{"formula": "C26H32CaN2O14P2", "sg": "P-1", "xc": "r2SCAN+rVV10 shifted to the HSE06 gap", "n (λ = 589 nm, E at 45° to a)": 1.56, "principal refractive index at 589 nm approximately along b*": 1.82, "index of refraction at 589 nm for light polarized 39° from the c-axis": 1.94}
{"formula": "hexagonal lanthanum phosphate", "xc": "r2SCAN shifted to the HSE06 gap", "no(589 nm)": 1.63, "refractive index along the c axis at 589 nm": 1.68, "expt.": "LaPO4 (monazite, P21/c): refractive index 1.787 (at 589 nm, middle principal value), refractive index 1.84 (at 589 nm, greatest principal value)"}
{"formula": "TlInO3", "sg": "R-3", "xc": "r2SCAN shifted to the HSE06 gap", "no(589 nm)": 2.66, "refractive index along the c axis at 589 nm": 2.52}
{"formula": "C5H8ClN3", "sg": "C2/m", "xc": "r2SCAN+rVV10 shifted to the HSE06 gap", "index of refraction at 589 nm for light polarized 8° from the c-axis": 1.56, "refractive index (589 nm, nearly ⊥ bc plane)": 1.93, "n (E ∥ b, λ = 589 nm)": 2.06}
{"formula": "C16H11ClN2O4", "sg": "P-1", "xc": "r2SCAN+rVV10 shifted to the HSE06 gap", "n (λ = 589 nm, E at 6° to a)": 1.55, "index of refraction at 589 nm along a principal axis tilted 49° from b": 2.01, "index of refraction at 589 nm for light polarized 32° from the c-axis": 2.28}
{"formula": "C8H15NO2", "sg": "P-1", "xc": "r2SCAN+rVV10 shifted to the HSE06 gap", "index of refraction at 589 nm along a principal axis tilted 54° from b": 1.59, "index of refraction at 589 nm for light polarized 50° from the c-axis": 1.64, "index of refraction at 589 nm for light polarized 48° from the c-axis": 1.67}
{"formula": "C9H11BO4", "sg": "P-1", "xc": "r2SCAN+rVV10 shifted to the HSE06 gap", "index of refraction at 589 nm for light polarized 52° from the c-axis": 1.53, "n (λ = 589 nm, E at 45° to a)": 1.86, "index of refraction at 589 nm along a principal axis tilted 28° from b": 1.93}
{"formula": "KAlS2", "sg": "C2/c", "xc": "r2SCAN+rVV10 shifted to the HSE06 gap", "n (E ∥ b, λ = 589 nm)": 1.93, "refractive index (589 nm, nearly ⊥ bc plane)": 1.95, "index of refraction at 589 nm for light polarized 7° from the c-axis": 2.02}